{"formula": "Al2GaP2As", "sg": "I-4m2", "case": "+3% uniaxial deformation along [110]", "xc": "PBEsol", "remark": "without LO-TO splitting", "highest zone-center phonon [cm-1]": 429}
{"formula": "HgMg3O4", "sg": "Cmmm", "xc": "SCAN0", "calculated band gap [eV]": 3.11}
{"formula": "Sr2GeO4 (strontium orthogermanate)", "sg": "P21/m", "case": "external pressure of 2 GPa", "xc": "HSE06", "calculated band gap [eV]": 5.53}
{"formula": "SnZn2SiN4", "sg": "I-4", "xc": "HSE06", "calculated smallest direct gap [eV]": 2.849}
{"formula": "W5Ta2Ti", "sg": "I4/mmm", "xc": "PET-OMat-S (machine-learned potential)", "remark": "without LO-TO splitting", "highest zone-center phonon [cm-1]": 267}
{"formula": "Hf3CO2", "sg": "Immm", "xc": "r²SCAN", "volume [Å³/atom]": 12.1}
{"formula": "SnMgO2", "sg": "I4mm", "xc": "LDA", "volume [Å³/atom]": 16.5}
{"formula": "Sc3As2S", "sg": "Immm", "case": "under biaxial strain of -2% in the (100) plane", "xc": "MS0", "remark": "doubtful: the average over energy may be far from the value at the Fermi level itself, and can even change the other way", "density of states within about 0.2 eV of the Fermi level [states/eV per atom]": 0.274}